First-principles data

When a Si atom (bonded to 4 F, and to O of the surface) of intact adsorbed SiF4 on aminated monoclinic HfO2(001) with 3.8 × 10¹⁴ cm⁻² bridging NH2 and 3.8 × 10¹⁴ cm⁻² bridging OH (adsorbed at a surface density of 0.95 × 10¹⁴ per cm²) is calculated with HSE06 ΔSCF on r²SCAN+rVV10 geometries (remark: not checked against measurements; the surface is metastable, as it has a lower form), the ΔBE(Si 2p3/2) vs. gas-phase SiF4 (reference Si bonded to 4 F) is -3.78 eV.
We ran PBEsol ΔSCF on r²SCAN+rVV10 geometries on a Si atom (in C6H18ClSb2Si2; bonded to 3 C and Sb; one of 2 alike) of the adsorbed product of the step O-SbCl2* + Sb(SiMe3)3 → O-SbCl(Sb(SiMe3)2)* + SiMe3Cl (earlier: SbCl3 binds at O-H and loses Cl as HCl) on α-cristobalite SiO2(101) surface with 4.9 single silanol groups per nm² (adsorbed at a surface density of 0.61 × 10¹⁴ per cm²) (remark: not checked against measurements; the product may have lower forms; less sure, as electrons probably drifted into a level that the hole pulls down) and found that its core-level Si 2p3/2 binding-energy shift (relative to Si bonded to 3 C and Sb in gaseous Sb(SiMe3)3) is 0.11 eV.